DFT results

* Q³ α-cristobalite SiO2(101) surface (4.9 SiOH nm⁻²), band of the Si-O stretch of OH bonded to Mo and Si (mixed with the motion of the slab's own bonds; one mode per cell) at the reacting site after the step Mo(CO)6 → Mo(CO)5* + CO, cell area 1.6 nm²: r²SCAN+rVV10 (remark: the product may have lower forms) mean internuclear distance r of the bonds taking part in the stretch 1.651 angstrom, Cartesian IFC between the bonded atoms in the bond direction 22.3 eV/Å², relative contribution of the named vibration to the band 71 %
* otherwise H-passivated (110) surface of Si, band of the symmetric Si-H stretch of SiH3 bonded to Si (one mode per cell) at the reacting site before the step Si2H5* → SiH* + SiH4(g) (at two bonded surface atoms (Si-Si2H5 and Si-H)), cell area 1.3 nm²: r²SCAN+rVV10 mean internuclear distance r of the bonds taking part in the stretch 1.485 angstrom, Cartesian IFC between the bonded atoms in the bond direction 16.6 eV/Å²